{"compound": "the gas-phase reaction BiH2(NEt2) → BiH + HNEt2", "method": "ωB97M-V//PBE0-D3(BJ) in PySCF", "remark": "not checked against measurements; the products need a change of spin", "one-step activation enthalpy at 298 K [kJ/mol]": 135.1}
{"compound": "gas-phase reaction AlEt2Cl + H2O → AlEtCl(OH) + C2H6", "method": "ωB97M(2)//PBE0-D3(BJ)", "remark": "not checked against measurements; the reactants first form a complex; the barrier from the reactants' complex may be much higher", "enthalpy of activation at 298 K (one step, relative to separated reactants) [kJ/mol]": -10.1}